{"formula": "SrZrPd2Sb2", "sg": "No. 160", "xc": "DFT-PBEsol", "remark": "doubtful: the gap is so narrow that the bands may be crossed or inverted", "calculated minimum direct band gap [eV]": 0.510}
{"formula": "BaPbTi2O6", "sg": "No. 25", "case": "+1.6% biaxial (010) strain at constant perpendicular cell length", "xc": "DFT-HSE06", "calculated minimum direct band gap [eV]": 3.476}